DFT results

r2SCAN+U shifted to the HSE06 gap run on V2TiLi3O6 [P-1, no. 2] finished: coefficient of direct absorption for 589 nm light = 29 per μm
r2SCAN+rVV10 shifted to the HSE06 gap run on AmCs2Cl6 [I4/mmm, no. 139] finished: c-axis refractive index at 589 nm = 1.49
DFT (r2SCAN) run on RhPt2Ge [P4/mmm, no. 123] finished: principal component of the electric field gradient at the platinum site = -19.7 ×10²¹ V/m², Pt-site field-gradient asymmetry parameter = 0.06
r2SCAN + spin-orbit coupling run on Co2Fe5 [C2/m, no. 12] finished: MAE density = 0.091 MJ/m³, MAE = 0.0065 meV per magnetic atom, μ₀H_K = 0.091 T, theoretical maximum energy product = 174 kJ/m³
DFT (r2SCAN) run on Al2PtNi2CoMn2 [P-4m2, no. 115] finished: universal anisotropy index A^U = 1.8
DFT (r2SCAN) run on V3LaO9 [C2221, no. 20] finished: rms displacement u_rms of O along [100] at T = 298 K = 0.155 Å, rms displacement of O along the b axis at 298 K = 0.156 Å, rms displacement of O along c at 298 K = 0.171 Å
DFT (r2SCAN) run on CuK3F7 [P4/mbm, no. 127] finished: Fermi-level spin polarization = -44 %
r2SCAN with HSE06 band edges run on Ca3AsN [Pnma], V on Ca's site, site 4c at 0.01 0.25 0.04 finished: charge-state transition level (+3/+2) referenced to the VBM = 0.14 eV